MnFe2CoNi6 in P2_1/m, #11; hybrid DFT (HSE06); magnetic moment per atom 1.67 μB/atom
AgInGa5 in P4/mmm, #123, point defect Pd_Ag, 1 in 8; BEEF-vdW (remark: doubtful: it includes the strain energy of another functional's geometry); substitution energy -1.03 eV
monoclinic lanthanum tantalate, point defect S_O (site 4 of 4), 1 in 16; DFT (PBEsol); substitution energy 3.54 eV
CuAuAg3 in C2/c, #15; GAM (remark: doubtful: the k-mesh, or the interpolation on it, may be too coarse); DOS within ~0.4 eV of EF 0.263 states/eV per atom
YNiP in P6_3/mmc, #194, neutral point defect Ni_Y (site 1 of 2), 36-atom cell, from the pure elements; SOGGA11 (remark: doubtful: it includes the strain energy of another functional's geometry); E_form 3.78 eV
Y3AuAl3Si2 in P-62m, #189, (10-10) facet, 17.9 Å film; mBEEF; electron work function 2.92 eV
SrY2Ni4Ga2 in C2/m, #12; DFT (r2SCAN); lattice constant a 10.33 angstrom; unit-cell parameter b 4.104 angstrom; lattice constant c 7.982 angstrom; mass per unit volume 6.362 g/cm^3; average nearest-neighbor distance 2.560 angstrom; conventional unit cell angle β 99.38 degrees
ZrTi4Ir in C2/m, #12, point defect Ag_Ti (13-fold site), 1 in 24; BEEF-vdW; DOS within ~0.4 eV of EF 1.187 states/eV per atom
MgTa2Se4 in Pnnm, #58; PET-MAD-S 1.6+D3(BJ) (machine-learned potential); θD from elastic constants 306.8 K
MgC2 (magnesium acetylide) in P4_2/mnm, #136, point defect Ti_Mg, 1 in 16; hybrid DFT (HSE06); lattice constant a 3.931 angstrom; lattice constant c 4.907 angstrom; average of the 2 shortest interatomic distances from the doping site 2.191 angstrom; relative change in mean atomic volume -0.667 %
ordered SnSi1.5Ge0.5C2 in Imm2, #44, (010) facet, 6.9 Å film; mBEEF (remark: doubtful: it includes the strain energy of another functional's geometry); specific surface energy 1.26 J m⁻²
ZrRuFeSn in F-43m, #216, (110) facet, 4.4 Å film; BEEF-vdW (remark: doubtful: it includes the strain energy of another functional's geometry); specific surface energy 1.68 J m⁻²
Nb2Ru in I4/mmm, #139, neutral point defect N_i, 27-atom cell; DFT (r2SCAN); maximum host-atom displacement 0.392 angstrom
ordered Hf0.5Ti1.5CN in P4mm, #99, point defect Mo_Ti (site 1 of 3), 1 in 12; rev-vdW-DF2; DOS within ~0.4 eV of EF 0.327 states/eV per atom
Co4PdNi in Amm2, #38, (010) facet, 6.4 Å film; PET-OMat-S (machine-learned potential); specific surface energy 2.17 J m⁻²
AlSb (aluminum antimonide) in P4_2/mnm, #136, (100) facet, 7.5 Å film; HISS+SOC (remark: doubtful: it includes the strain energy of another functional's geometry); specific surface energy 0.28 J m⁻²
UPt3 in P63/mmc, (0001) surface, 5.0 Å film; DFT (PBEsol); average nearest-neighbor distance 2.806 angstrom; film thickness (nucleus to nucleus) 2.386 angstrom; shortest interatomic distance d_min 2.796 angstrom
PdAu3Ag5Sn3 in P3m1, #156, neutral point defect V_Ag (site 3 of 5), 48-atom cell, from the pure elements; DFT (r2SCAN); E_form 1.13 eV
Ru4Pt in P6_3/mmc, #194, point defect Au_Pt, 16.7% Au; r2SCAN+SOC; DOS within ~0.4 eV of EF 0.908 states/eV per atom
K2AgVS4 in Fddd, #70; DFT (r2SCAN); E_f -1.14 eV per atom
CaCuSn in P4/nmm, #129, point defect Ni_Cu, 1 in 8; DFT (PBEsol); substitution energy -0.08 eV
Nb2VMo in F-43m, #216, point defect Zr_V, 1 in 8; DFT (PBEsol); DOS within ~0.4 eV of EF 1.200 states/eV per atom
HgGeSe in P3m1, #156, point defect Cd_Hg, 1 in 9; MVS; DOS within ~0.4 eV of EF 0.214 states/eV per atom
SrCa2Au in Pnma, #62, (010) facet, 9.9 Å film; PET-MAD-S 1.6 (machine-learned potential); specific surface energy 0.50 J m⁻²
CaAuSb, (10-10) film, about 8 Å thick; DFT (PBEsol) (remark: doubtful: the gap is so narrow that the bands may be crossed or inverted); calculated minimum direct band gap 0.130 eV
WTe3O12 in R-3, #148; DFT (r2SCAN); calculated electronic band gap 2.29 eV
SrCu2SiS4 in I-42m, (100) surface, 6.1 Å film; DFT-LDA; ionisation energy 4.98 eV
MgV5Ru6 in Immm, #71; DFT (PBEsol) (remark: without LO-TO splitting); highest phonon wavenumber at q = 0 (without LO–TO splitting) 380 cm^-1
LaIrAl2 in R3m, (11-20) surface, 4.4 Å film; DFT (r2SCAN); average nearest-neighbor distance 2.558 angstrom; film thickness (nucleus to nucleus) 2.925 angstrom; shortest interatomic distance d_min 2.416 angstrom
YRhAl5 in P4/mmm, #123, neutral point defect Al_Y, 56-atom cell, from the pure elements; DFT (r2SCAN) (remark: doubtful); E_form 3.39 eV
MgGa2 in I4/mmm; PBEsol+D3(BJ) (remark: doubtful: it includes the strain energy of another functional's geometry); E_f -0.10 eV per atom [measured: MgGa2 (phase not stated): formation enthalpy = -27.72 kJ/mol (derived from measured fusion and liquid mixing enthalpies, fusion and mixing calorimetry)]
Mg2AuIn in P4/mmm, #123; optB88-vdW; DOS within ~0.4 eV of EF 0.346 states/eV per atom